With a hydrogen-like model (on r2SCAN+rVV10's band mass), we obtain for the Bi vacancy in rhombohedral Bi2 Ge1 Se4 (R3m, #160) (remark: a hydrogen-like estimate) a defect's acceptor level by HSE06, above the valence-band top of 0.00 eV.